- Ba3Re2O9 (R-3m): r2SCAN (remark: the magnetic order is undecided) maximum local magnetic moment 0.28 μ_B, μ_0M_s 0.00 T, absolute spin polarisation at the Fermi level 0.00 %, energetic preference for ferromagnetism over the lowest-lying alternative ordering -3 meV per magnetic atom
- Ti2BO (I41/amd): r2SCAN (remark: the magnetic order is undecided) maximum local magnetic moment 0.25 μ_B, μ_0M_s 0.00 T, absolute spin polarisation at the Fermi level 0.00 %, energetic preference for ferromagnetism over the lowest-lying alternative ordering -1 meV per magnetic atom